{"compound": "trigonal GaAlN₂", "space_group": "P3m1", "system": "P3m1 order with 33% unlike pairs", "method": "SevenNet-0 (machine-learned potential)", "enthalpy of formation [eV per atom]": -0.99}
{"compound": "TiSSe", "system": "sheet", "method": "GGA-PBEsol", "electronic density of states near the Fermi level (within about 0.2 eV) [states/eV per atom]": 0.272}